When Co2AuCu3Sn6 (P312) is calculated with r2SCAN, the a is 7.071 Å, the c is 5.152 Å, the mass density is 9.063 g/cm^3, the average nearest-neighbor distance is 2.573 Å and the min. internuclear distance is 2.571 Å.